Calculated properties

monoclinic SrCl₂·2H₂O in C2/c, no. 15 / r2SCAN+rVV10 / vib. free energy (50 K) 160 meV/atom / vib. free energy (100 K) 158 meV/atom / vib. free energy (200 K) 147 meV/atom / vib. free energy (298 K) 130 meV/atom / vib. free energy (600 K) 46 meV/atom / vib. free energy (1000 K) -111 meV/atom
tetragonal AgSrTeF in P4/nmm, no. 129 / r2SCAN with spin–orbit coupling / intrinsic carrier concentration at 900 K 1.4e+15 cm^-3
monoclinic BaMn₂O₉P₂ in C2, no. 5 / r2SCAN+U and HSE06 / elastic stiffness constant C44 28.4 GPa / elastic stiffness constant C55 40.1 GPa / elastic stiffness constant C66 46.5 GPa / elastic stiffness constant C15 -12.1 GPa / elastic stiffness constant C25 5.1 GPa / elastic stiffness constant C35 -10.1 GPa
monoclinic Sn₂Cd₂AsP₃ in C2, no. 5 / r2SCAN with spin–orbit coupling (remark: The undoped crystal's own electrons and holes change the coefficient by 10 μV/K or more up to 10¹⁸ per cm³ at 900 K, and the second set's often at heavier doping and lower temperature too. Those values hang on the gap, and on giving electrons and holes the same relaxation time. r2SCAN usually makes a gap too narrow. HSE06 gives these bands a gap of 0.99 eV) / undoped Seebeck coefficient α at 600 K (scattering rate ∝ DOS) -498 μV K⁻¹ / undoped Seebeck coefficient α at 900 K (scattering rate ∝ DOS) -317 μV K⁻¹